According to HSE, In6Al2O [Fm-3m] has a lowest q = 0 optical phonon frequency ν_opt (minus sign if imaginary) of -41.49 cm^-1.